Computed values

An O atom (bonded to 3 Ga; 2.74 Å from the defect) at an O vacancy (charge +2; the missing O was bonded to 3 Ga; nearest metals Ga at 2.0 Å, Ga at 2.1 Å, Ga at 2.7 Å, Ga at 2.7 Å and Zn at 3.2 Å) in amorphous Ga-Zn mixed oxide with a molar Ga-to-Zn ratio of 5:1 was studied in HSE06 on r2SCAN geometries (remark: such values missed their lab check; a learned potential made the glass), where its ¹⁷O quadrupole coupling C_Q (eQV_zz/h) equals 4.59 MHz.
Within LAK on r2SCAN geometries, an O atom (bonded to 3 Ga at 1.85 to 1.92 Å) in amorphous In-Ga mixed oxide with a molar In-to-Ga ratio of 1:5 (melt-quench model no. 7, without defects) (remark: such values missed their lab check; a learned potential made the glass) is found to have a ¹⁷O quadrupole coupling C_Q (eQV_zz/h) of 6.46 MHz.
Within HSE06 on r2SCAN geometries, an O atom (bonded to 1 In and 2 Ga; 3.01 Å from the defect) at interstitial H (charge +1; as a hydroxyl; nearest metals Ga at 2.4 Å, In at 2.6 Å, Ga at 2.9 Å, In at 2.9 Å and In at 3.1 Å) in amorphous In-Ga oxide (In:Ga = 2:1) (remark: such values missed their lab check; a learned potential made the glass) is found to have a ¹⁷O quadrupole coupling C_Q (eQV_zz/h) of 2.67 MHz.
Within r2SCAN with semicore states, an O atom (bonded to 2 Ga and 1 Zn at 1.87 to 1.96 Å) in amorphous Ga-Zn oxide (Ga:Zn = 2:1) (defect-free, quenched sample 4) (remark: such values missed their lab check; a learned potential made the glass) is found to have a ¹⁷O quadrupole coupling C_Q (eQV_zz/h) of 5.17 MHz.
Within LAK on r2SCAN geometries, an O atom (bonded to 3 In and 1 Zn; 3.98 Å from the defect) at interstitial H (charge +1; as a hydroxyl; nearest metals Zn at 2.4 Å, In at 2.6 Å, In at 2.7 Å, In at 2.8 Å and In at 3.4 Å) in amorphous In-Ga-Zn oxide (In:Ga:Zn = 3:1:1) (remark: such values missed their lab check; a learned potential made the glass) is found to have a ¹⁷O quadrupole coupling C_Q (eQV_zz/h) of -1.89 MHz.
An O atom (bonded to 3 In; to 4 In without the defect; 2.44 Å from the defect) at an O vacancy (charge 0; the missing O was bonded to 3 In; nearest metals In at 1.6 Å, In at 1.8 Å, In at 2.3 Å, Ga at 3.6 Å and In at 3.8 Å) in amorphous In-Ga mixed oxide with a molar In-to-Ga ratio of 3:1 was studied in HSE06 on r2SCAN geometries (remark: such values missed their lab check; a learned potential made the glass), where its ¹⁷O quadrupole coupling C_Q (eQV_zz/h) equals 4.88 MHz.
An O atom (bonded to 1 Ga and 2 Zn; 2.83 Å from the defect) at interstitial H (charge +1; as a hydroxyl; nearest metals Ga at 2.4 Å, Zn at 2.4 Å, Zn at 2.5 Å, Zn at 2.9 Å and Zn at 3.0 Å) in amorphous Ga-Zn mixed oxide with a molar Ga-to-Zn ratio of 1:2 was studied in LAK on r2SCAN geometries (remark: such values missed their lab check; a learned potential made the glass; includes a lasting rearrangement of the glass), where its ¹⁷O quadrupole coupling C_Q (eQV_zz/h) equals 3.14 MHz.
Within HSE06 on r2SCAN geometries, an O atom (bonded to 3 In and 1 Zn; 3.75 Å from the defect) at two interstitial H from a split H2 (charge 0; as one H on metal and a hydroxyl; the metals nearest to either H are In at 1.8 Å, In at 2.6 Å, In at 2.6 Å, In at 2.6 Å and In at 2.7 Å) in a-In–Ga–Zn–O with cation ratio In:Ga:Zn = 4:1:1 (remark: such values missed their lab check; a learned potential made the glass) is found to have a ¹⁷O quadrupole coupling C_Q (eQV_zz/h) of 1.93 MHz.
An O atom (bonded to 2 Ga and 1 Zn; 3.16 Å from the defect) at an O vacancy (charge +2; the missing O was bonded to 2 Ga and 1 Zn; nearest metals Ga at 1.9 Å, Zn at 2.6 Å, Ga at 2.6 Å, Ga at 3.3 Å and Zn at 3.4 Å) in amorphous In-Ga-Zn oxide (In:Ga:Zn = 1:3:2) was studied in DFT (r2SCAN) (remark: such values missed their lab check; a learned potential made the glass), where its ¹⁷O quadrupole coupling C_Q (eQV_zz/h) equals -4.46 MHz and its quadrupolar asymmetry equals 0.49.
An O atom (bonded to 2 Ga and 1 Zn; 3.70 Å from the defect) at interstitial H (charge +1; as a hydroxyl; nearest metals Ga at 2.4 Å, Ga at 2.5 Å, Zn at 2.6 Å, Zn at 2.7 Å and Ga at 2.9 Å) in amorphous In-Ga-Zn oxide (In:Ga:Zn = 1:3:6) was studied in HSE06 on r2SCAN geometries (remark: such values missed their lab check; a learned potential made the glass), where its ¹⁷O quadrupole coupling C_Q (eQV_zz/h) equals 5.42 MHz.
Within LAK on r2SCAN geometries, an O atom (bonded to 3 Ga; 3.10 Å from the defect) at an O vacancy with one H 2.3 Å away (charge -1; as H on metal; the missing O was bonded to 3 Ga; the metals nearest to the vacant site are Ga at 1.0 Å, Ga at 1.7 Å, Ga at 3.0 Å, Ga at 3.5 Å and Ga at 3.6 Å) in amorphous Ga2O3 (a-Ga2O3) (remark: such values missed their lab check; a learned potential made the glass; metals trap two of the electrons; includes a lasting rearrangement of the glass) is found to have a ¹⁷O quadrupole coupling C_Q (eQV_zz/h) of 4.89 MHz.
Within LAK on r2SCAN geometries, an O atom (bonded to 1 In, 1 Ga and 1 Zn; 3.24 Å from the defect) at interstitial H (charge -1; as a hydroxyl; nearest metals Zn at 2.2 Å, In at 2.4 Å, Zn at 2.4 Å, Zn at 2.7 Å and Zn at 3.0 Å) in a-In–Ga–Zn–O with cation ratio In:Ga:Zn = 1:1:2 (remark: such values missed their lab check; a learned potential made the glass; it may ionize in a larger cell; metals trap two of the electrons, and in HSE06 such forms are almost never as stable as charge +1; the sign means little, as η is near 1) is found to have a ¹⁷O quadrupole coupling C_Q (eQV_zz/h) of -4.20 MHz.
An O atom (bonded to 3 In; to 4 In without the defect; 3.91 Å from the defect) at an O vacancy holding two H (charge +2; as one H on metal and a hydroxyl; the missing O was bonded to 2 In and 2 Zn; nearest metals Zn at 1.9 Å, In at 2.1 Å, Zn at 2.6 Å, In at 3.0 Å and In at 3.6 Å) in amorphous In-Zn oxide (In:Zn = 1:1) was studied in HSE06 on r2SCAN geometries (remark: such values missed their lab check; a learned potential made the glass), where its ¹⁷O quadrupole coupling C_Q (eQV_zz/h) equals 4.64 MHz.
Within LAK on r2SCAN geometries, an O atom (bonded to 2 In and 2 Ga; 3.62 Å from the defect) at interstitial H (charge +1; as a hydroxyl; nearest metals In at 2.5 Å, Ga at 2.5 Å, Ga at 2.7 Å, Ga at 3.1 Å and Ga at 3.1 Å) in amorphous In-Ga mixed oxide with a molar In-to-Ga ratio of 1:1 (remark: such values missed their lab check; a learned potential made the glass; includes a lasting rearrangement of the glass) is found to have a ¹⁷O quadrupole coupling C_Q (eQV_zz/h) of -2.02 MHz.
An O atom (bonded to 1 Ga and 2 Zn; to 1 Ga and 3 Zn without the defect; 3.13 Å from the defect) at interstitial H (charge -1; as H on metal; nearest metals In at 1.8 Å, In at 1.9 Å, Zn at 2.8 Å, Ga at 2.9 Å and Zn at 3.2 Å) in a-In–Ga–Zn–O with cation ratio In:Ga:Zn = 5:1:3 was studied in LAK on r2SCAN geometries (remark: such values missed their lab check; a learned potential made the glass; usually not the lowest form at this charge), where its ¹⁷O quadrupole coupling C_Q (eQV_zz/h) equals 3.88 MHz.
An O atom (bonded to 3 In and 1 Ga; 3.38 Å from the defect) at interstitial H (charge -1; as H on metal; nearest metals Ga at 1.6 Å, Ga at 2.9 Å, In at 3.0 Å, Zn at 3.5 Å and Ga at 3.5 Å) in a-In–Ga–Zn–O with cation ratio In:Ga:Zn = 3:2:1 was studied in DFT (r2SCAN) (remark: such values missed their lab check; a learned potential made the glass; usually not the lowest form at this charge), where its ¹⁷O quadrupole coupling C_Q (eQV_zz/h) equals 3.75 MHz and its quadrupolar asymmetry equals 0.77.
Within LAK on r2SCAN geometries, an O atom (neighbours Ga at 1.82 Å (which has 4 O), Ga at 1.89 Å (5 O), Ga at 1.99 Å (5 O); 2.56 Å from the defect) at interstitial H (charge -1; as H on metal; nearest metals Ga at 1.5 Å, Ga at 2.5 Å, Ga at 3.0 Å, Ga at 3.1 Å and Ga at 3.3 Å) in amorphous In-Ga mixed oxide with a molar In-to-Ga ratio of 1:2 (remark: such values missed their lab check; a learned potential made the glass; usually not the lowest form at this charge) is found to have a ¹⁷O quadrupole coupling C_Q (eQV_zz/h) of 4.07 MHz and a quadrupolar asymmetry of 0.32.
An O atom (bonded to 1 In, 2 Ga and 1 Zn; 3.61 Å from the defect) at two interstitial H from a split H2 (charge 0; as one H on metal and a hydroxyl; the metals nearest to either H are Zn at 1.6 Å, Ga at 2.4 Å, Zn at 2.5 Å, Ga at 2.6 Å and Zn at 2.7 Å) in InGaZnO4 (amorphous, low density, 5.53 g/cm³) was studied in LAK on r2SCAN geometries (remark: such values missed their lab check; a learned potential made the glass), where its ¹⁷O quadrupole coupling C_Q (eQV_zz/h) equals -3.17 MHz.
An O atom (bonded to 3 Ga; 2.74 Å from the defect) at an O vacancy holding two H (charge 0; as two H on metals; the missing O was bonded to 2 Ga and 1 Zn; nearest metals Ga at 1.8 Å, Zn at 2.0 Å, Ga at 2.8 Å, Zn at 3.2 Å and Zn at 3.3 Å) in amorphous Ga-Zn mixed oxide with a molar Ga-to-Zn ratio of 1:5 was studied in LAK on r2SCAN geometries (remark: such values missed their lab check; a learned potential made the glass; includes a lasting rearrangement of the glass), where its ¹⁷O quadrupole coupling C_Q (eQV_zz/h) equals 4.78 MHz.
An O atom (bonded to 2 In and 2 Zn at 2.04 to 2.28 Å) in amorphous In-Zn mixed oxide with a molar In-to-Zn ratio of 1:2 (melt-quench model no. 5, without defects) was studied in LAK on r2SCAN geometries (remark: such values missed their lab check; a learned potential made the glass), where its ¹⁷O quadrupole coupling C_Q (eQV_zz/h) equals -2.67 MHz.
Within HSE06 on r2SCAN geometries, an O atom (bonded to 3 Ga; 3.82 Å from the defect) at interstitial H (charge +1; as a hydroxyl; nearest metals Ga at 2.3 Å, Ga at 2.6 Å, In at 2.6 Å, In at 3.0 Å and Ga at 3.0 Å) in a-In–Ga–Zn–O with cation ratio In:Ga:Zn = 2:3:1 (remark: such values missed their lab check; a learned potential made the glass) is found to have a ¹⁷O quadrupole coupling C_Q (eQV_zz/h) of 5.28 MHz.
Within HSE06 on r2SCAN geometries, an O atom (bonded to 4 In; 2.98 Å from the defect) at an O vacancy (charge 0; the missing O was bonded to 3 In; nearest metals In at 1.8 Å, In at 1.9 Å, In at 2.4 Å, Zn at 3.0 Å and In at 3.8 Å) in amorphous In-Zn mixed oxide with a molar In-to-Zn ratio of 5:1 (remark: such values missed their lab check; a learned potential made the glass) is found to have a ¹⁷O quadrupole coupling C_Q (eQV_zz/h) of 2.54 MHz.
Within HSE06 on r2SCAN geometries, an O atom (bonded to 1 In, 1 Ga and 1 Zn; 3.10 Å from the defect) at interstitial H (charge +1; as a hydroxyl; nearest metals Zn at 2.4 Å, Ga at 2.6 Å, Zn at 2.6 Å, Zn at 2.7 Å and In at 2.8 Å) in a-In–Ga–Zn–O with cation ratio In:Ga:Zn = 5:1:6 (remark: such values missed their lab check; a learned potential made the glass) is found to have a ¹⁷O quadrupole coupling C_Q (eQV_zz/h) of 4.84 MHz.
An O atom (bonded to 1 Ga and 3 Zn at 1.89 to 2.02 Å) in amorphous Ga-Zn oxide (Ga:Zn = 1:1) (defect-free, quenched sample 8) was studied in LAK on r2SCAN geometries (remark: such values missed their lab check; a learned potential made the glass), where its ¹⁷O quadrupole coupling C_Q (eQV_zz/h) equals -2.55 MHz.
An O atom (bonded to 2 In, 1 Ga and 1 Zn at 1.92 to 2.33 Å) in a-In–Ga–Zn–O with cation ratio In:Ga:Zn = 2:1:3 (melt-quench model no. 7, without defects) was studied in LAK on r2SCAN geometries (remark: such values missed their lab check; a learned potential made the glass), where its ¹⁷O quadrupole coupling C_Q (eQV_zz/h) equals 2.99 MHz.
An O atom (neighbours In at 2.08 Å (which has 5 O), In at 2.09 Å (5 O), In at 2.13 Å (5 O); 2.63 Å from the defect) at an O vacancy holding one H (charge +1; as H on metal; the missing O was bonded to 3 In and 1 Zn; nearest metals In at 2.1 Å, In at 2.2 Å, In at 2.5 Å, Zn at 2.7 Å and In at 3.6 Å) in amorphous In-Zn mixed oxide with a molar In-to-Zn ratio of 2:1 was studied in DFT (r2SCAN) (remark: such values missed their lab check; a learned potential made the glass; includes a lasting rearrangement of the glass), where its ¹⁷O quadrupole coupling C_Q (eQV_zz/h) equals 4.56 MHz and its quadrupolar asymmetry equals 0.38.
An O atom (bonded to 3 In and 1 Ga; 3.98 Å from the defect) at an O vacancy (charge +2; the missing O was bonded to 1 In, 1 Ga and 1 Zn; nearest metals Ga at 1.9 Å, Zn at 2.0 Å, In at 2.6 Å, Ga at 3.3 Å and Ga at 3.3 Å) in a-In–Ga–Zn–O with cation ratio In:Ga:Zn = 2:1:2 was studied in DFT (r2SCAN) (remark: such values missed their lab check; a learned potential made the glass; includes a lasting rearrangement of the glass), where its ¹⁷O quadrupole coupling C_Q (eQV_zz/h) equals -2.66 MHz and its quadrupolar asymmetry equals 0.68.
Within HSE06 on r2SCAN geometries, an O atom (bonded to 2 In and 1 Zn; to 2 In and 2 Zn without the defect; 1.55 Å from the defect) at interstitial H (charge +1; as a hydroxyl; nearest metals Zn at 2.3 Å, Zn at 2.4 Å, Zn at 2.5 Å, Zn at 2.6 Å and Zn at 3.1 Å) in amorphous In-Zn mixed oxide with a molar In-to-Zn ratio of 1:5 (remark: such values missed their lab check; a learned potential made the glass) is found to have a ¹⁷O quadrupole coupling C_Q (eQV_zz/h) of 2.99 MHz.
An O atom (bonded to 3 Ga and 1 Zn; 2.96 Å from the defect) at interstitial H (charge -1; as H on metal; nearest metals Ga at 1.7 Å, Zn at 1.8 Å, Ga at 2.8 Å, Ga at 3.0 Å and Ga at 3.1 Å) in amorphous In-Ga-Zn oxide (In:Ga:Zn = 1:4:1) was studied in DFT (r2SCAN) (remark: such values missed their lab check; a learned potential made the glass; usually not the lowest form at this charge), where its ¹⁷O quadrupole coupling C_Q (eQV_zz/h) equals 3.78 MHz and its quadrupolar asymmetry equals 0.53.